Simulation summary

Calculations on Cu₂CrF₆ [Pnnm] with r²SCAN+U yield a bulk modulus of 48 GPa.